When a free-standing (101) slab of tetragonal (P42/nmc) Hf0.5Zr0.5O2 with 6 cation layers (indexed on a 3.6 × 3.6 × 5.2 Å cell, Hf and Zr in alternate planes, bare, doped with 1 Si for Hf per 45 Å² cell, dopants in the middle layers) is calculated with r2SCAN+rVV10 (remark: not checked against measurements), the mean CN_eff(Si) is 4.0, the average length of the bonds formed by silicon is 1.687 Å, the average Bader effective charge of Si is 3.20 e and the average change in the vectors between bonded atoms far from any dopant is 0.11 Å.
When a slab model of the orthorhombic Pca21 ZrO2 (001) surface (free-standing, 6 cation layers) (1×2 slab, polar direction c, coverage of 2 OH⁻ (positive face) and 2 H⁺ (negative face) per 53 Å² cell, 1 substitutional Si per cell on the Zr sublattice in the positive face's first cation plane) is calculated with r2SCAN+rVV10 (remark: not checked against measurements), the mean CN_eff(Si) is 4.0, the average length of the bonds formed by silicon is 1.665 Å, the average Bader effective charge of Si is 3.18 e and the average change in the vectors between bonded atoms far from any dopant is 0.01 Å.